DFT results

| Crystal | Symmetry | Case | Theory | Remark | Result |
|---|---|---|---|---|---|
| CrHf₅ | #123 | - | r²SCAN+rVV10 | - | total magnetic moment per atom 0.42 μ_B/atom |
| CdSrO₂ | #166 | - | PBEsol+D3(BJ) | doubtful: it includes the strain energy of another functional's geometry | formation energy from the elements -2.04 eV atom⁻¹ |
| CuPt₂W | #123 | -0.75% biaxial strain in the (100) plane | HSE06 | - | near-Fermi-level density of states (DOS, window half-width ≈ 0.2 eV) 0.286 states/eV per atom; average Fermi velocity 7.697 10⁵ m/s; strain energy per atom 2.482 meV atom⁻¹; average in-plane stress (tensile positive) -3.684 GPa |
| Hg₄ZnSe₄Te | #119 | - | MACE-MPA-0 (machine-learned potential) | - | V/N 30.5 Å³ per atom |